DFT results

AM05 run on Pd5CuAs in P4/mmm, neutral Pd vacancy (11-fold site), 28-atom cell, from the pure elements (remark: doubtful: it includes the strain energy of another functional's geometry) finished: defect formation enthalpy ΔHf = 1.36 eV
hybrid DFT (HSE06) run on Sc3Ir2Ga3 in P31m, neutral Ir-on-Ga antisite, 24-atom cell, from the pure elements (remark: doubtful: it includes the strain energy of another functional's geometry) finished: defect formation enthalpy ΔHf = -0.06 eV
DFT (PBEsol) run on Ag2Al3 in R-3m, rhombohedral, neutral V_Ag, 35-atom cell, Al-rich finished: defect formation enthalpy ΔHf = 0.65 eV
TM run on SrPt4Ge2 in P4_2/mnm, tetragonal, neutral V_Sr, 28-atom cell, from the pure elements (remark: doubtful: it includes the strain energy of another functional's geometry) finished: defect formation enthalpy ΔHf = 3.33 eV
DFT (r2SCAN) run on V2Ru3Ir3 in Pm, monoclinic, neutral Vac_Ir (site 1 of 3), 32-atom cell, from the pure elements finished: defect formation enthalpy ΔHf = 3.03 eV
hybrid DFT (HSE06) run on ordered Cd0.25Zn0.75Te in R3m, rhombohedral, neutral Cd_Te (site 4 of 4), 32-atom cell, from the pure elements (remark: doubtful: it includes the strain energy of another functional's geometry) finished: defect formation enthalpy ΔHf = 3.74 eV
DFT (LDA) run on Hf3ZrS7Te in Pm, monoclinic, neutral H_i, 24-atom cell, from the pure elements (remark: doubtful: it includes the strain energy of another functional's geometry) finished: defect formation enthalpy ΔHf = 0.34 eV
DFT (PBEsol) run on Mg2Cd3S5 in R3m, neutral S vacancy (site 4 of 5), 30-atom cell, from the pure elements finished: defect formation enthalpy ΔHf = 3.03 eV
PET-OMat-S (machine-learned potential) run on CoPt2Al4 in R-3m, rhombohedral, neutral Al_i, 28-atom cell, from the pure elements finished: defect formation enthalpy ΔHf = 1.31 eV
r²SCAN+D3(BJ) run on Ga2Al2NP3 in R3m, rhombohedral, neutral Al_P (next to 3 Al and 1 Ga), 32-atom cell, from the pure elements finished: defect formation enthalpy ΔHf = 4.10 eV
BLYP run on KNaAu2Se2 in Amm2, orthorhombic, neutral Na_i, 24-atom cell, from the pure elements (remark: doubtful: it includes the strain energy of another functional's geometry) finished: defect formation enthalpy ΔHf = 0.73 eV
DFT (r2SCAN) run on NbMo2Pt in P4_2/mmc, tetragonal, neutral V_Nb, 32-atom cell, from the pure elements finished: defect formation enthalpy ΔHf = 2.11 eV
DFT (r2SCAN) run on MnCoPtZn in F-43m, cubic, neutral V_Zn, 32-atom cell, from the pure elements finished: defect formation enthalpy ΔHf = 2.62 eV
vdW-DF3-opt1 run on SrScCuTe3 in Cmcm, orthorhombic, neutral V_Cu, 36-atom cell, from the pure elements (remark: doubtful: it includes the strain energy of another functional's geometry) finished: defect formation enthalpy ΔHf = 0.27 eV
DFT (r2SCAN) run on Cd5HgSe4Te2 in Cm, monoclinic, neutral V_Se (site 4 of 4), 36-atom cell, from the pure elements finished: defect formation enthalpy ΔHf = 2.93 eV
PET-OMAD-S (machine-learned potential) run on Sc4PdCu2Ga in R-3m, rhombohedral, neutral Cu_Pd, 32-atom cell, from the pure elements finished: defect formation enthalpy ΔHf = 1.34 eV
mBEEF run on Ag2CuSnSe4 in I-42m, neutral Cu-on-Ag antisite, 32-atom cell, from the pure elements (remark: doubtful: it includes the strain energy of another functional's geometry) finished: defect formation enthalpy ΔHf = -0.16 eV
DFT (r2SCAN) run on CrMoCN in P-3m1, trigonal, neutral N_i, 32-atom cell, from the pure elements finished: defect formation enthalpy ΔHf = 3.59 eV
DFT (LDA) run on TiAlN in I-4m2, tetragonal, neutral V_Al, 30-atom cell, from the pure elements (remark: doubtful: it includes the strain energy of another functional's geometry) finished: defect formation enthalpy ΔHf = 1.26 eV
HSE06+D3(BJ) run on ordered Hf0.2Zr0.8Se2 in C2/m, monoclinic, neutral V_Se (site 1 of 5), 30-atom cell, from the pure elements finished: defect formation enthalpy ΔHf = 4.14 eV
PET-MAD-S 1.6 (machine-learned potential) run on AgAl6 in I4/mmm, tetragonal, neutral V_Al (site 3 of 3), 35-atom cell, Ag-rich finished: defect formation enthalpy ΔHf = 0.69 eV
r²SCAN+SOC run on LuHCl, neutral V_Cl in a sheet, 24-atom cell, from the pure elements finished: defect formation enthalpy ΔHf = 4.42 eV
r²SCAN+SOC run on Ca3Pt2Rh2Ge4 in Immm, orthorhombic, neutral V_Ge (3-fold site), 33-atom cell, from the pure elements (remark: doubtful: it includes the strain energy of another functional's geometry) finished: defect formation enthalpy ΔHf = 1.88 eV
OFR2 run on AsS in P2_12_12_1, orthorhombic, neutral S_i, 32-atom cell, As-rich (remark: doubtful: it includes the strain energy of another functional's geometry) finished: defect formation enthalpy ΔHf = -0.02 eV